Computed values

Within r2SCAN+rVV10, Na1 Se4 Tm1 Zr1 in P2/c is found to have a rigidity modulus of 23 GPa and a Young's modulus of 57 GPa.
As1 N35 Sb4 in P1 was studied in r2SCAN+rVV10, where its volume per atom equals 15 Å³/atom.
hexagonal gallium sesquisulfide in P61 was studied in r²SCAN, where its ρ_calc equals 3.56 g/cc, its energy above the convex hull of competing phases equals -32 meV/atom and its cohesive energy E_c equals 3.70 eV per atom. Experimentally, Ga2S3 (Cc) has a density of 3.6 g/cm³ and a cohesive energy of 3.92 eV per atom (heats of formation).
As2 La4 Se3 in Immm was studied in r²SCAN, where its formation enthalpy equals -2.1 eV per atom.
Within r²SCAN, Gd1 Mg11 N1 O35 Si12 in Pm (remark: the magnetic order is undecided) is found to have a site magnetic moment (max.) of 6.81 μB, a net magnetization of 0.16 T and a min(E_non-FM) − E_FM of 0.0 meV per magnetic atom.
Within r²SCAN, Cs2 O10 Ti5 in Cmcm is found to have a volume per atom of 16 Å³/atom.
Au3 C4 Zr6 in R-3m was studied in r²SCAN, where its rigidity modulus equals 93 GPa and its Young's modulus equals 235 GPa.
Within r²SCAN, In1 Ni4 Zr1 in F-43m is found to have a magnetization M of 0.0 μB per atom.
Within r2SCAN+rVV10, Br1 Cl4 Cs3 Tb2 Te2 in Pmmn is found to have an effective mass of electrons of 0.82 m₀.
Mg4HfRh6As6 in Im-3m was studied in r²SCAN, where its magnetization M equals 0.0 μB per atom.
BaOs2As2 in I4/mmm was studied in r²SCAN, where its rigidity modulus equals 38 GPa and its Young's modulus equals 101 GPa.
MgAl2Se4 in I-4 was studied in HSE06, where its computed E_g equals 3.8 eV.